| formula | space group | case | method | remark | result |
|---|---|---|---|---|---|
| monoclinic hafnium(IV) oxide | P2₁/c, no. 14 | interstitial Fe atom (Feᵢ), most stable configuration of each charge state | HSE06 | the supercell may bias an open shell's anisotropy; not checked against measurements | lowest principal elastic dipole moment at charge +2 and EF = Ev (positive sign: defect expands the lattice) 1.1 eV; middle eigenvalue of the elastic dipole tensor, charge state +2, EF at the valence band maximum (positive for lattice expansion) 11.4 eV; largest principal value of the elastic dipole tensor in charge state +2 with the Fermi level at the VBM (positive for lattice expansion) 17.7 eV |
| w-aluminium nitride | - | pair made of a Li substitutional on Al and a Zn substitutional on Al (Li_Al–Zn_Al), most stable configuration of each charge state | r²SCAN | the spin is unsure; not checked against measurements | lowest principal value of the force dipole tensor at defect charge q = 0 (positive when it dilates the crystal) 6.4 eV; second-largest principal component of the elastic dipole tensor for charge state 0 (positive if the defect expands the lattice) 11.1 eV; highest principal component of the elastic dipole tensor, P_max (charge state 0, positive for expansion of the host) 11.7 eV |
| hexagonal gallium mononitride | - | pair made of a Be substitutional on Ga and a N-site vacancy (Be_Ga–V_N), most stable configuration of each charge state | HSE06 | not checked against measurements | lowest principal elastic dipole moment at charge +2 and EF = Ev (positive sign: defect expands the lattice) -1.4 eV; middle eigenvalue of the elastic dipole tensor, charge state +2, EF at the valence band maximum (positive for lattice expansion) 4.8 eV; largest principal value of the elastic dipole tensor in charge state +2 with the Fermi level at the VBM (positive for lattice expansion) 9.0 eV |
| β-gallium sesquioxide | - | pair made of an In substitutional on Ga and an O self-interstitial (In_Ga–Oᵢ), most stable configuration of each charge state | DD-r2SCAN | not checked against measurements | lowest principal elastic dipole moment at charge -2 and EF = Ev (positive sign: defect expands the lattice) 6.4 eV; middle eigenvalue of the elastic dipole tensor, charge state -2, EF at the valence band maximum (positive for lattice expansion) 24.4 eV; largest principal value of the elastic dipole tensor in charge state -2 with the Fermi level at the VBM (positive for lattice expansion) 27.4 eV |
| alpha-quartz silicon(IV) oxide | - | pair made of a S substitutional on O and a Zr substitutional on Si (S_O–Zr_Si), most stable configuration of each charge state | HSE06 | not checked against measurements | lowest principal value of the force dipole tensor at defect charge q = 0 (positive when it dilates the crystal) 2.6 eV; second-largest principal component of the elastic dipole tensor for charge state 0 (positive if the defect expands the lattice) 8.5 eV; highest principal component of the elastic dipole tensor, P_max (charge state 0, positive for expansion of the host) 15.8 eV |
| tetragonal rutile tin(IV) oxide | - | pair made of a N substitutional on O and a Zn substitutional on Sn (N_O–Zn_Sn), most stable configuration of each charge state | DD-r2SCAN | the supercell may bias an open shell's anisotropy; not checked against measurements | lowest principal elastic dipole moment at charge +2 and EF = Ev (positive sign: defect expands the lattice) -1.3 eV; middle eigenvalue of the elastic dipole tensor, charge state +2, EF at the valence band maximum (positive for lattice expansion) 9.0 eV; largest principal value of the elastic dipole tensor in charge state +2 with the Fermi level at the VBM (positive for lattice expansion) 15.6 eV |
| 4H-SiC | P63mc | B on Si's site next to Mg on Si's site, in its lowest form at each charge | DD-r2SCAN | the spin is unsure; not checked against measurements | lowest principal value of the force dipole tensor at defect charge q = 0 (positive when it dilates the crystal) -1.0 eV; second-largest principal component of the elastic dipole tensor for charge state 0 (positive if the defect expands the lattice) 1.4 eV; highest principal component of the elastic dipole tensor, P_max (charge state 0, positive for expansion of the host) 3.8 eV |
| alpha-aluminum(III) oxide | - | pair made of a Ge substitutional on Al and a La substitutional on Al (Ge_Al–La_Al), most stable configuration of each charge state | HSE06 | not checked against measurements | lowest principal elastic dipole moment at charge -1 and EF = Ev (positive sign: defect expands the lattice) 22.9 eV; middle eigenvalue of the elastic dipole tensor, charge state -1, EF at the valence band maximum (positive for lattice expansion) 57.5 eV; largest principal value of the elastic dipole tensor in charge state -1 with the Fermi level at the VBM (positive for lattice expansion) 61.5 eV |
| diamond-cubic germanium | Fd-3m, no. 227 | pair made of Al at a substitutional site and an interstitial H atom (Al_Ge–Hᵢ), most stable configuration of each charge state | DD-r2SCAN | - | lowest principal value of the force dipole tensor at defect charge q = 0 (positive when it dilates the crystal) 4.9 eV; second-largest principal component of the elastic dipole tensor for charge state 0 (positive if the defect expands the lattice) 5.0 eV; highest principal component of the elastic dipole tensor, P_max (charge state 0, positive for expansion of the host) 6.9 eV |
| hafnium(IV) silicate (HfSiO₄) | I4₁/amd, no. 141 | pair made of an Al substitutional on Si and an Al substitutional on Si (Al_Si–Al_Si), most stable configuration of each charge state | HSE06 | not checked against measurements | lowest principal value of the force dipole tensor at defect charge q = 0 (positive when it dilates the crystal) 5.8 eV; second-largest principal component of the elastic dipole tensor for charge state 0 (positive if the defect expands the lattice) 11.8 eV; highest principal component of the elastic dipole tensor, P_max (charge state 0, positive for expansion of the host) 24.6 eV |
| hafnium zirconate (HfZrO₄) | Pc, no. 7 | pair made of a La substitutional on Hf and a La substitutional on Zr (La_Hf–La_Zr), ordered alloy, lowest-energy configuration for each charge state | DD-r2SCAN | the pair may not be bound; not checked against measurements | lowest principal elastic dipole moment at charge -2 and EF = Ev (positive sign: defect expands the lattice) 33.3 eV; middle eigenvalue of the elastic dipole tensor, charge state -2, EF at the valence band maximum (positive for lattice expansion) 39.0 eV; largest principal value of the elastic dipole tensor in charge state -2 with the Fermi level at the VBM (positive for lattice expansion) 53.8 eV |
| monoclinic zirconium(IV) oxide | P2₁/c, no. 14 | pair made of an Al substitutional on Zr and an Al substitutional on Zr (Al_Zr–Al_Zr), most stable configuration of each charge state | DD-r2SCAN | not checked against measurements | lowest principal elastic dipole moment at charge -2 and EF = Ev (positive sign: defect expands the lattice) -23.3 eV; middle eigenvalue of the elastic dipole tensor, charge state -2, EF at the valence band maximum (positive for lattice expansion) -5.4 eV; largest principal value of the elastic dipole tensor in charge state -2 with the Fermi level at the VBM (positive for lattice expansion) -2.4 eV |
| diamond cubic elemental silicon | - | pair made of As at a substitutional site and S at a substitutional site (As_Si–S_Si), most stable configuration of each charge state | r²SCAN | - | lowest principal elastic dipole moment at charge +1 and EF = Ev (positive sign: defect expands the lattice) -3.4 eV; middle eigenvalue of the elastic dipole tensor, charge state +1, EF at the valence band maximum (positive for lattice expansion) -3.4 eV; largest principal value of the elastic dipole tensor in charge state +1 with the Fermi level at the VBM (positive for lattice expansion) 13.4 eV |
| rutile GeO2 | P42/mnm | Cl on O's site next to a vacancy of O, in the lowest form on its migration path | DD-r2SCAN | not checked against measurements | lowest principal elastic dipole moment at charge +1 and EF = Ev (positive sign: defect expands the lattice) -2.5 eV; middle eigenvalue of the elastic dipole tensor, charge state +1, EF at the valence band maximum (positive for lattice expansion) 13.7 eV; largest principal value of the elastic dipole tensor in charge state +1 with the Fermi level at the VBM (positive for lattice expansion) 21.7 eV |
| c-diindium trioxide | - | pair made of a F substitutional on O and a Zn substitutional on In (F_O–Zn_In), most stable configuration of each charge state | DD-r2SCAN | the supercell may bias an open shell's anisotropy; not checked against measurements | lowest principal elastic dipole moment at charge +1 and EF = Ev (positive sign: defect expands the lattice) -6.9 eV; middle eigenvalue of the elastic dipole tensor, charge state +1, EF at the valence band maximum (positive for lattice expansion) -1.1 eV; largest principal value of the elastic dipole tensor in charge state +1 with the Fermi level at the VBM (positive for lattice expansion) 0.5 eV |
| alpha-beryllium monoxide | - | interstitial In atom (Inᵢ), at the global minimum of its migration energy profile | r²SCAN | a rival form or path lies close; not checked against measurements | lowest principal elastic dipole moment at charge +1 and EF = Ev (positive sign: defect expands the lattice) 29.8 eV; middle eigenvalue of the elastic dipole tensor, charge state +1, EF at the valence band maximum (positive for lattice expansion) 33.8 eV; largest principal value of the elastic dipole tensor in charge state +1 with the Fermi level at the VBM (positive for lattice expansion) 48.7 eV |
| rhombohedral perovskite lanthanum aluminium oxide | - | interstitial Ag atom (Agᵢ), at the global minimum of its migration energy profile | HSE06 | rough, as the host's stress is far from linear; the supercell may bias an open shell's anisotropy; depends on the cell's size; not checked against measurements | lowest principal elastic dipole moment at charge +2 and EF = Ev (positive sign: defect expands the lattice) 22.0 eV; middle eigenvalue of the elastic dipole tensor, charge state +2, EF at the valence band maximum (positive for lattice expansion) 26.1 eV; largest principal value of the elastic dipole tensor in charge state +2 with the Fermi level at the VBM (positive for lattice expansion) 41.5 eV |
| boron nitride (BN) | F-43m, no. 216 | pair made of a C substitutional on N and a C substitutional on N (C_N–C_N), most stable configuration of each charge state | HSE06 | not checked against measurements | lowest principal value of the force dipole tensor at defect charge q = 0 (positive when it dilates the crystal) -9.8 eV; second-largest principal component of the elastic dipole tensor for charge state 0 (positive if the defect expands the lattice) 15.0 eV; highest principal component of the elastic dipole tensor, P_max (charge state 0, positive for expansion of the host) 21.0 eV |
| disilicon dinitride oxide (Si₂N₂O) | Cmc2₁, no. 36 | pair made of a P substitutional on Si and a P substitutional on Si (P_Si–P_Si), most stable configuration of each charge state | DD-r2SCAN | not checked against measurements | lowest principal elastic dipole moment at charge -2 and EF = Ev (positive sign: defect expands the lattice) 6.1 eV; middle eigenvalue of the elastic dipole tensor, charge state -2, EF at the valence band maximum (positive for lattice expansion) 12.2 eV; largest principal value of the elastic dipole tensor in charge state -2 with the Fermi level at the VBM (positive for lattice expansion) 14.4 eV |
| zincblende indium monophosphide | - | pair made of a S substitutional on P and an In-site vacancy (S_P–V_In), most stable configuration of each charge state | DD-r2SCAN | the spin is unsure | lowest principal value of the force dipole tensor at defect charge q = 0 (positive when it dilates the crystal) -5.1 eV; second-largest principal component of the elastic dipole tensor for charge state 0 (positive if the defect expands the lattice) -4.9 eV; highest principal component of the elastic dipole tensor, P_max (charge state 0, positive for expansion of the host) 0.0 eV |
| cubic boron monoarsenide | F-43m, no. 216 | pair made of a Si substitutional on B and a B-site vacancy (Si_B–V_B), most stable configuration of each charge state | HSE06 | the spin is unsure; not checked against measurements | lowest principal value of the force dipole tensor at defect charge q = 0 (positive when it dilates the crystal) 6.7 eV; second-largest principal component of the elastic dipole tensor for charge state 0 (positive if the defect expands the lattice) 7.5 eV; highest principal component of the elastic dipole tensor, P_max (charge state 0, positive for expansion of the host) 16.2 eV |